Calculated properties

Task: estimate the r²SCAN+rVV10 result for a free-standing (100) film of 6 cation layers cut from polar orthorhombic (Pca21) HfO2 (polar axis c, 1×2 cell, bare, doped with 2 Sm for Hf and 1 O vacancy per 51 Å² cell, dopants in the second cation layer) (remark: not checked against measurements).
Answer: mean effective coordination number (ECoN) of Sm 5.9, average Sm bond length 2.302 Å, mean net atomic charge of Sm from Bader analysis 2.10 e, d_min(Sm–Sm) 3.58 Å, minimum distance between Sm and the oxygen vacancy 1.98 Å and average change in host bond vectors far from the dopant sites 0.02 Å